DFT results

Calculations on Ta(cyclo[CCHCHCHCH]) adsorbed on Si-terminated TaSi2(10-12) precovered with 11.8 Si per nm² (1.53 nm² surface supercell) with optB88-vdW//rev-vdW-DF2 (remark: the same calculation in rev-vdW-DF2 missed its lab check on clean surfaces) yield a formation energy (against Ta(s), CH4(g) and H2(g)) of 3.99 eV and a change in adsorption energy from the clean surface (positive if weaker) of -0.24 eV.
Calculations on the reaction CF2C(O)CC(CF2)O* → CF2C(O)CC(CF)O* + F* on Al/Cu-terminated η2-CuAl(001) (axes b < c < a) with optB88-vdW//rev-vdW-DF2 (remark: not checked against measurements) yield a reaction energy (each species adsorbed separately) of -1.70 eV.
With r2SCAN, we obtain for a Zn atom (bonded to 4 O; 3.45 Å from the defect) at interstitial H (charge +1; as a hydroxyl; nearest metals Zn at 2.5 Å, Zn at 2.5 Å, Zn at 2.6 Å, In at 2.7 Å and In at 3.2 Å) in amorphous phase of In-Ga-Zn-O with 2:1:3 cation stoichiometry (remark: such values missed their lab check; a learned potential made the glass; includes a lasting rearrangement of the glass) a quadrupole coupling C_Q of ⁶⁷Zn of 50.9 MHz and a field-gradient asymmetry η of 0.78.
With RPBE//r²SCAN+rVV10, we obtain for the reaction BCl3 → BCl2* + Cl* (dissociative adsorption) on bare wurtzite ZnO(10-10) (1.34 nm² surface cell) (remark: not checked against measurements) an adsorption energy before reaction (negative if bound) of -1.23 eV and a reaction energy (from the separated reactants to the product) of -1.74 eV.
Calculations on an interstitial Ta atom in ordered Ga0.5Al0.5Sb (P-4m2, no. 115) (chemically ordered alloy) with r²SCAN+rVV10 (remark: the spin is unsure; a lower state may be missing) yield a unpaired electrons (charge +2) of 3, a unpaired electrons (charge +1) of 2, a unpaired electrons (charge 0) of 1, a local moment on the Ta atom (charge +2, in its PAW sphere) of 1.43 μB, a local moment on the Ta atom (charge +1, in its PAW sphere) of 0.98 μB and a local moment on the Ta atom (charge 0, in its PAW sphere) of 0.53 μB.
With rev-vdW-DF2, we obtain for the band of the antisymmetric C-H stretch of CH3 bonded to C (mixed with the antisymmetric C-H stretch of CH2 bonded to C and Zn; 3 modes per cell) at the reacting site after the step O-H* + ZnEt2 → O-ZnEt* + C2H6 on InGaZnO4 (amorphous, surface OH: 6.9 nm⁻²) (1.2 nm² supercell) (remark: such values missed their lab check in r2SCAN+rVV10; one small patch, and a learned potential made the glass; the product may have lower forms) a harmonic wavenumber (intensity-weighted mean) of 2984 cm-1.
Calculations on a freestanding anatase (I41/amd) TiO2 (101) slab with 6 cation layers (2×1 surface cell, unpassivated surfaces, 1 Zn_Ti and 1 V_O per 39 Å² supercell, dopants in the central layers of the slab) with r²SCAN+rVV10 (remark: not checked against measurements; the k-mesh can miss a band edge) yield an ionisation energy (face with the higher vacuum level) of 7.69 eV, an ionisation energy (face with the lower vacuum level) of 7.61 eV, an electron affinity (face with the higher vacuum level) of 4.96 eV, an electron affinity (face with the lower vacuum level) of 4.87 eV and a theoretical band gap (counting any surface states) of 2.74 eV.
Calculations on a pair made of Mn substituting for Ga and Be substituting for Ga in Ga1 N1 (charge -1, spin 2, about Cs symmetry, nucleus: Be with 4 N at 1.82 to 1.83 Å, part of the defect, 3.13 Å from the atom with the most spin) with HSE06 yield a principal ⁹Be hyperfine value (smallest in size) of -0.52 MHz, a principal ⁹Be hyperfine value (middle in size) of -0.52 MHz and a principal ⁹Be hyperfine value (largest in size) of -1.56 MHz.